Calculated properties

When C16H16 in No. 118 is calculated with r2SCAN+rVV10, the in-plane (ab) electron effective mass is 1.3 mₑ and the electron effective mass along the c axis is 1.2 mₑ.
We ran r2SCAN+rVV10 on C10H14ClN3O2 in No. 9 and found that its electron effective mass m* is 6.20 mₑ.